According to DD-PBE0, interstitial O in amorphous In-Ga-Zn oxide (In:Ga:Zn = 1:1:4) (at a site where it rests at charge 0 as a peroxide ion, with O bonded to Zn at 2.00 Å, In at 2.20 Å, and O bonded to Zn at 1.97 Å, Zn at 1.99 Å) (remark: a learned potential made the glass; not checked against measurements, and a related check on crystals missed; one site in one model; includes a lasting rearrangement of the glass) has a transition level (0/-2) below Ec of 1.35 eV and a transition level (0/-2) above Ev of 1.95 eV.

According to harmonic transition-state theory on RPBE//rev-vdW-DF2, SiH₄* → SiH₃* + H* on F-precovered, Si-terminated tetragonal MoSi₂(112) (9.7 F/nm²) (surface cell area 1.24 nm²) (remark: the surface itself rearranges; the barrier may be too high, as the path starts above the reactants' lowest state; the layer rearranges into a higher form than its reference, and a lower one may exist; may include a further rebuilding of the surface) has a log10 of the reverse rate constant in s⁻¹ at 300 °C, per site at unit coverages of 3.9.

At the rev-vdW-DF2//r²SCAN+rVV10 level, the reaction O(surface) + 2 HF(g) → 2 F(surface) + H2O(g) on F-substituted anatase TiO₂(001), with 7.0 O/nm² of the initially bare surface replaced by 2 F per O (1.28 nm² surface cell) (remark: not checked against measurements; the starting surface has a lower form) shows an average reaction energy from zero to this coverage of -1.67 eV and a mean reaction energy between 5.5 nm⁻² and this coverage of -1.25 eV.

At the DFT (r2SCAN) level, the Ti_Mg–F_O complex in cubic MgO (magnesium oxide) in Fm3̄m, no. 225 (ground-state structure at each charge state q) (remark: the supercell may bias an open shell's anisotropy; not checked against measurements) shows a lower bound over defect orientations of the formation energy change per unit tensile biaxial strain in the (001) plane, defect charge 0 of -162 meV/%, a (dE_f/dε_∥)_max over orientations, (001) biaxial strain, tension positive, q = 0 of -101 meV/%, a strain derivative of the defect formation energy for uniaxial stress along [110] (tensile strain positive), charge state 0, minimum over defect orientations of -91 meV/% and a strain derivative of the defect formation energy for uniaxial stress along [110] (tensile strain positive), charge state 0, maximum over defect orientations of -20 meV/%.

According to hybrid DFT (HSE06), O vacancy with added H near the amorphous HfO₂/amorphous SiO₂ interface (model 2) (d_int = 1.0 Å (in a-HfO₂, from interface #1)) (remark: one site in one model; a metastable level; the passivant doesn't stay bonded at the defect; its depth differs with its charge; this method missed its lab check) has a (+2/+1) charge transition level above the a-HfO₂ VBM of 1.74 eV.

According to HISS, an Al vacancy near the interface of pseudomorphic Al0.25Ga0.75N on GaN(0001) (6.1 Å into the Al0.25Ga0.75N from interface 2, the N face, (000-1), of GaN against Al0.25Ga0.75N, at a site bonded to 4 N, Fermi level at the VBM of GaN, against fcc Al) (remark: one site in one model; a hybrid's energy for a metal is a doubtful reference; not checked against measurements) has an E^f (q = 0) of 10.10 eV, an E^f (q = -1) of 11.71 eV, an E^f (q = -2) of 13.87 eV and an E^f (q = -3) of 16.39 eV.

At the hybrid DFT (HSE06) level, Al on Si's site next to a vacancy of C in 3C-SiC in F-43m (in its lowest form at each charge) (remark: not checked against measurements) shows a variation in defect formation energy with Fermi level at the top of the valence band, charge state +1, isotropic volume change of -1.5% of 28 meV, a variation in defect formation energy with Fermi level at the top of the valence band, charge state +1, isotropic volume change of +1.5% of -38 meV, a strain-induced change in formation energy of the defect in charge state +1 with the Fermi level at the valence band maximum, most favourable orientation, (001) biaxial strain of -2% of 89 meV, a strain-induced change in formation energy of the defect in charge state +1 with the Fermi level at the valence band maximum, most favourable orientation, (001) biaxial strain of +2% of 42 meV, a formation enthalpy change of the defect in charge state +1 with uniaxial loading along [110] to -1% strain, preferred orientation, Fermi energy at the valence-band edge of 70 meV and a formation enthalpy change of the defect in charge state +1 with uniaxial loading along [110] to +1% strain, preferred orientation, Fermi energy at the valence-band edge of 8 meV.

At the rev-vdW-DF2//r²SCAN+rVV10 level, the reaction Zr(hfac)4* → Zr vacancy + Zr(hfac)4(g) at a top Zr atom (originally bonded to 6 F; already out on the surface, 6.4 Å from its lattice site) on fluorine-terminated m-ZrO₂(1̄11) with a F surface density of 18.0 nm⁻² (1.33 nm² cell of a rebuilt version of the surface) (remark: not checked against measurements; crowded by its periodic images; the last uptake includes an O atom's return to its site; the surface has many rebuilt forms, and lower ones may exist; the surface is metastable, as it has a lower form) shows an energy to desorb the etch product of 1.77 eV.

According to transition-state theory on HSE06-D3(BJ)//r²SCAN+rVV10, the reaction SiHCl2* → SiHCl* + Cl* (decomposition of an adsorbed fragment; the group's Cl moves to a surface Si atom that is bonded to its site, and its Si atom bonds to a surface Si atom that is bonded to its site) at neighbouring atoms of two dimers in one row (Si-SiHCl2 and Si-H) on otherwise bare Si(001)-(2×1) (2.36 nm² surface cell) (remark: r2SCAN+rVV10 missed its lab check on barriers; the reference surface isn't in its lowest form; the reference surface relaxed to a lower form) has a log10 of the rate coefficient for crossing the barrier, in s⁻¹, at 400 °C of 5.1, a log10 of the rate coefficient for crossing the barrier, in s⁻¹, at 600 °C of 6.9, a log10 of the rate coefficient for crossing the barrier, in s⁻¹, at 800 °C of 8.1 and a log10 of the rate coefficient for crossing the barrier, in s⁻¹, at 1000 °C of 8.8.

At the rev-vdW-DF2 level, the decomposition of HCOOH* to HCOO* + H* over Ir(211) in the presence of coadsorbed cyclopentadienyl (Cp) at 1.6 nm⁻² (surface cell area 1.82 nm²) (remark: this method missed its lab check on clean surfaces' barriers) shows an activation energy from the adsorbed reactant of 0.14 eV and an Ea of the reverse step, with the products adsorbed apart as the reference of 1.35 eV.

According to DFT (r2SCAN), a Zn atom (bonded to 4 O; 2.60 Å from the defect) at interstitial H (charge -1; as a hydroxyl; nearest metals Zn at 2.4 Å, Ga at 2.6 Å, Zn at 2.6 Å, Ga at 2.6 Å and Zn at 3.0 Å) in amorphous oxide of Ga and Zn in the atomic ratio 1:2 (remark: not checked against measurements; a learned potential made the glass; metals trap two of the electrons, and in HSE06 such forms are almost never as stable as charge +1; without the cell's charged background, about 0.2 eV higher per unit of positive charge; with the core hole its sign may differ) has a Zn 1s XPS binding energy shift (initial-state approximation) referenced to the mean of all Zn sites in the defect-free film of 0.37 eV and an initial-state Zn 1s core-level binding energy shift relative to the same atom in the defect-free structure of 0.10 eV.

At the DFT (r2SCAN) level, planar-constrained hexagonal h-GaN with 33.3% of the cations replaced by Lu (in-plane lattice fixed to that of wurtzite (0001) at 0% biaxial strain, one Ga₃₂Lu₁₆N₄₈ special quasirandom structure) (remark: not checked against measurements) shows an a-axis lattice parameter of 3.365 Å and a c-axis lattice parameter of 5.077 Å.